{"formula": "bare Mo(110) surface", "case": "reaction Mo(MeCp)(CO)2(NO) → O* + C8H7MoNO2* (Mo(MeCp)(CO)2(NO) = dicarbonyl(methylcyclopentadienyl)(nitrosyl)molybdenum) at a full inhibitor layer of acetic acid (bound by AcOH → C2H3O* + O* + ½ H2; 3.9 per nm²), 1.54 nm² cell", "xc": "r²SCAN+rVV10", "remark": "not checked against measurements", "reaction energy before product desorption, relative to the separated reactants [eV]": -4.34}